Simulation summary

monoclinic rubidium germyl (P2_1/m, monoclinic) by r²SCAN + spin-orbit coupling -> valence spin splitting 0.00 meV, valence spin splitting coefficient α 0.00 eV Å, conduction spin splitting 0.00 meV, conduction spin splitting coefficient α 0.00 eV Å
TmN (Fm-3m) by r²SCAN shifted to the HSE06 gap -> direct absorption at 589 nm 18 per μm, efficiency of an ideal solar cell 0.5 μm thick by direct absorption 17.2 %
tetragonal AlAuSc2 (P4/mmm, tetragonal) by r²SCAN -> plasma frequency 3.85 eV, rms Fermi velocity 4.60 ×10⁵ m/s, resistivity times mean free path 16.6 ×10⁻¹⁶ Ω m², lowest plasma frequency 3.60 eV, highest plasma frequency 4.31 eV, resistivity times mean free path along best axis 12.7 ×10⁻¹⁶ Ω m²
Li2Tl (Cmcm) by r²SCAN -> states at Fermi level with spin-orbit coupling 0.26 per eV per atom
monoclinic Mn2PtS6 (C2/m, monoclinic) by r²SCAN+rVV10 -> mean Bader charge (Mn) 1.35 e, mean Bader charge (Pt) 0.54 e, mean Bader charge (S) -0.54 e
LiTl3Ga2I6 (C2/m) by r²SCAN+rVV10 -> energy above hull 80 meV/atom, cohesive energy 2.61 eV/atom, density 5.75 g/cm³, formation energy with spin-orbit coupling -0.611 eV/atom
Tm5Si2Sb2 (Cmce) by r²SCAN -> elastic constant (C44) 34.3 GPa, elastic constant (C55) 51.7 GPa, elastic constant (C66) 27.6 GPa
Ca3Pt2Zn9 (Immm) by r²SCAN -> mean Bader basin volume (Ca) 13.5 Å³, mean Bader basin volume (Pt) 24.9 Å³, mean Bader basin volume (Zn) 17.8 Å³
tetragonal Ca2Zn (I4/mcm, tetragonal) by r²SCAN -> mean Bader basin volume (Ca) 19.9 Å³, mean Bader basin volume (Zn) 53.2 Å³
triclinic Cl4Np2O5 (P-1, triclinic) by r²SCAN+rVV10 -> electrons per atom (filled shells, Cl 3p) 5.2, band centre from the valence band top (filled shells, Cl 3p) -1.33 eV
orthorhombic AuCdEu (Pnma, orthorhombic), 151Eu Mössbauer effect by r²SCAN -> isomer shift against EuF3 (Eu) -7.6 mm/s, quadrupole coupling (Eu) 8.06 mm/s, field gradient Vzz (Eu) 6.41 ×10²¹ V/m², field gradient's asymmetry (Eu) 0.38
PdPt2Cu2 (Cmmm) by r²SCAN -> computed band gap 0.00 eV